CuNi2S4 (Fd-3m): calculated and measured properties

Lattice constant a
- calculated, PBE: 9.597 Å
- measured: 9.52 Å (fletcherite)

Density
- calculated, r2SCAN: 4.72 g/cm³
- calculated, r2SCAN+rVV10: 4.78 g/cm³
- calculated, PBE: 4.65 g/cm³
- measured: 4.76 g/cm³ (fletcherite)